DFT results

Sc$_4$InAl, (11$\bar{2}$0) surface slab, ~7 Å thick, outermost Al replaced by Cd; PBEsol; density of states within about 0.2 eV of the Fermi level 1.575 states/eV per atom
AlB2-type YSi$_2$, substitutional silver impurity at the yttrium site, 1/8 substitution; HISS; density of states within about 0.4 eV of the Fermi level 0.400 states/eV per atom
Mg$_3$Hf$_3$Zr in P6$_3$/m, (0001)-oriented surface, film thickness 12.3 Å; r²SCAN+SOC; density of states within about 0.2 eV of the Fermi level 0.912 states/eV per atom
Lu$_2$Te$_3$ in R$\bar{3}$, substitutional scandium impurity at the lutetium site (site 2 of 3), 1/12 substitution; DD-r²SCANH; computed widest gap near the Fermi level 1.764 eV; computed gap between filled and empty levels 1.764 eV
InPd$_4$Sb$_3$ in Imm2, (010)-oriented surface, film thickness 16.8 Å; r2SCAN; surface energy 1.08 J/m2
Ag$_2$Nb$_2$SeS$_5$ in Cm; PBEsol; computed band gap 0.00 eV
La$_8$PtPd$_5$ in I$\bar{4}$; PBEsol; density of states within about 0.4 eV of the Fermi level 0.985 states/eV per atom
LiSrBi in P4/nmm, (100)-oriented surface, film thickness 7.2 Å; PBEsol; ionization potential 3.09 eV
RaCa$_2$Sb$_2$ in P$\bar{3}$m1; r2SCAN; lattice constant a 5.219 Å; lattice constant c 8.607 Å
Y3CTe in Cmcm, Hf substituting for Y (14-fold site), 1 in 18; PBEsol; density of states within about 0.4 eV of the Fermi level 0.741 states/eV per atom
IrNi$_5$ in P$\bar{6}$2m; BEEF-vdW; density of states within about 0.4 eV of the Fermi level 1.464 states/eV per atom; spin polarisation near the Fermi level -49.99 %; largest spin moment on one atom 0.806 μB
LiO$_3$ in Imm2, (100)-oriented surface, film thickness 4.1 Å; LDA; computed band gap 0.00 eV
AgCuSnTe$_3$ in P2$_1$/m; PET-OMat-S (machine-learned potential) (remark: without LO-TO splitting); highest zone-center phonon 189 cm-1
Nb in P6$_3$/mmc, (10$\bar{1}$0)-oriented surface, film thickness 14.1 Å; HSE06; density of states within about 0.2 eV of the Fermi level 0.705 states/eV per atom
La$_6$As$_3$TeSe$_2$ in P$\bar{1}$, neutral vacancy on the arsenic sublattice (site 2 of 2), 36-atom cell, chemical potentials of the pure elements; HSE06 (remark: doubtful: it includes the strain energy of another functional's geometry); formation energy 4.36 eV
MgCu3Ga2 in P63/mmc, (10-10) surface, 10.8 Å film; HSE06; density of states within about 0.2 eV of the Fermi level 0.229 states/eV per atom
In$_6$Te$_4$Se$_3$S in P1; PET-OMat-S (machine-learned potential); shear modulus (Hill average) 17.80 GPa; Young's modulus (Hill average) 44.85 GPa; highest zone-centre vibration of the computed cell 200.7 cm⁻¹; Poisson's ratio (Hill average) 0.260; longitudinal speed of sound in a polycrystal 3.017 km/s; transverse speed of sound in a polycrystal 1.719 km/s
Sr2LaTe3 in P-3m1, (10-10) surface, 11.9 Å film; PET-MAD-S 1.6 (machine-learned potential); surface energy 0.70 J/m2
Sc2S in P4/nmm, (101) surface, 10.1 Å film; HSE06; work function 3.40 eV
Ag$_3$PSe$_4$ in P$\bar{4}$3n, substitutional molybdenum impurity at the phosphorus site, 1/4 substitution; optB88-vdW (remark: doubtful); net spin moment of the cell 0.406 μB; largest spin moment on one atom 0.283 μB
K3Ta2PbO9 in P-3m1, neutral K vacancy (site 2 of 2), 30-atom cell, from the pure elements; r²SCAN+rVV10; formation energy 5.53 eV
BaCu2O2 in I41/amd, Sc substituting for Ba, 1 in 6; r2SCAN; mean distance from the doped site to its 6 nearest neighbours 2.185 Å; change in volume per atom -4.707 %
AsOF in P2$_1$/c, substitutional germanium impurity at the arsenic site, 1/8 substitution; r²SCAN+D3(BJ); substitution energy 0.59 eV
InCrFBr2 in P4/mmm, neutral In vacancy, 30-atom cell; r2SCAN; density of states within about 0.4 eV of the Fermi level 0.117 states/eV per atom; spin polarisation near the Fermi level 98.68 %; net spin moment of the cell 23 μB; largest spin moment on one atom 3.218 μB
LaV$_2$Si$_2$C in P4/mmm, neutral vacancy on the vanadium sublattice, 24-atom cell, chemical potentials of the pure elements; r2SCAN (remark: doubtful: the cells may be in different spin or electronic states, so their differences needn't come from the stated change); formation energy 3.54 eV
CoNiCu3Al5 in P4mm, (110) surface, 8.2 Å film; r²SCAN+rVV10; density of states within about 0.2 eV of the Fermi level 0.318 states/eV per atom; spin polarisation near the Fermi level 6.34 %; largest spin moment on one atom 1.212 μB
BaAu$_3$Si in I4mm, neutral carbon in an interstitial position, periodic cell with 25 atoms; HSE06; density of states within about 0.4 eV of the Fermi level 0.323 states/eV per atom
Ag2HgSiS3Se in Cm, Fe substituting for Si, 1 in 4; r²SCANh; computed widest gap near the Fermi level 0.814 eV; computed gap between filled and empty levels 0.000 eV; net spin moment of the cell 4 μB; largest spin moment on one atom 3.644 μB
HCoOCl in P6$_3$mc, substitutional iron impurity at the cobalt site, dopant: Fe, 25%; PBEsol; net spin moment of the cell 13 μB; largest spin moment on one atom 3.500 μB
Zr$_4$GaN$_2$S in P$\bar{6}$m2, substitutional hafnium impurity at the zirconium site (site 2 of 2), 1/16 substitution; r2SCAN; density of states within about 0.4 eV of the Fermi level 0.385 states/eV per atom
LaMnNP in P4/nmm; PBEsol+DMFT; largest lasting moment of a d shell in the paramagnet 1.078 μB; largest instantaneous moment of a d shell 2.131 μB
Cd$_6$HgS$_3$Te$_4$ in R3m, neutral sulfur on the tellurium site (site 3 of 4), periodic cell with 42 atoms; HISS; computed widest gap near the Fermi level 0.768 eV; computed gap between filled and empty levels 0.768 eV